When BH2F adsorbed on Mo(111) is calculated with detailed balance with unit sticking on optB88-vdW//rev-vdW-DF2 (remark: the same calculation in rev-vdW-DF2 missed its lab check on binding energies), the log10 of the desorption rate constant in s⁻¹ (200 °C) is -2.2, the log10 of the desorption rate constant in s⁻¹ (300 °C) is 1.2 and the log10 of the desorption rate constant in s⁻¹ (400 °C) is 3.5.